DFT results

At the MEAM (force field) level, Co7 Ni1 in Fm-3m shows an energy of mixing from Ni and Co in the Fm-3m structure of -15.34 meV/atom, a Poisson's ratio (Hill average) of 0.308, a longitudinal speed of sound in a polycrystal of 6.135 km/s, a transverse speed of sound in a polycrystal of 3.234 km/s and an elastic Debye temperature of 483.6 K.